Simulation summary

NH4BF4 (F-43m) was studied in the Bethe-Salpeter equation for an X-ray absorption spectrum (on r²SCAN's bands), where its X-ray absorption cross section at the first maximum of the boron K edge from the Bethe–Salpeter equation equals 12.769 Mb.